Calculated properties

In-Ga-Zn oxide (amorphous, 1:1:4 metal atomic ratio), O atom (bonded to 1 In, 1 Ga and 2 Zn at 1.84 to 2.24 Å), undefected host, quenched structure no. 1
functional: HSE06 on r2SCAN geometries
remark: such values missed their lab check; a learned potential made the glass
quadrupole coupling C_Q of ¹⁷O: -1.94 MHz

uncovered (0001) face of cobalt, Si atom (in Cl2Si; bonded to 2 Cl, and to 3 Co of the surface) of reacted Si2Cl6 (split into Cl3Si2 (on Co) and 3 × Cl (on Co)), θ = 1.19 nm⁻²
functional: r2SCAN ΔSCF on r2SCAN+rVV10 geometries
remark: its lab check passed, but had no case like this; other products may be lower
core-level Si 2p3/2 binding energy (from the Fermi level, calibrated to one measured line): 100.62 eV

HfSiO4 (I41/amd, no. 141), interstitial H next to a vacant O site, charge -2, spin 1/2, about C1 symmetry, nucleus: O with 1 Si at 1.72 Å and 2 Hf at 2.09 to 2.21 Å, 3.79 Å from the atom with the most spin
functional: r2SCAN on HSE06 geometries
remark: in a test radical the isotropic part was over 25% off the all-electron value
isotropic ¹⁷O hyperfine coupling a: -26.1 MHz
axial ¹⁷O hyperfine coupling b (A∥ = a + 2b): -2.70 MHz

dissociation step *CCHCC → *CHC + *C2 on the (211) facet of Ir
functional: rev-vdW-DF2
remark: this method missed its lab check
activation barrier from the adsorbed reactant: 1.07 eV